First-principles data

[LAK on r2SCAN geometries] amorphous InGaZnO4 (cooled at 270 K/ps), O atom (bonded to 1 Ga and 2 Zn; 3.01 Å from the defect) at an O vacancy (charge +2; the missing O was bonded to 1 Ga and 2 Zn; nearest metals Zn at 2.2 Å, Zn at 2.4 Å, Ga at 2.5 Å, Ga at 2.7 Å and Ga at 2.7 Å) (remark: such values missed their lab check; a learned potential made the glass; includes a lasting rearrangement of the glass): C_Q(¹⁷O) = 5.08 MHz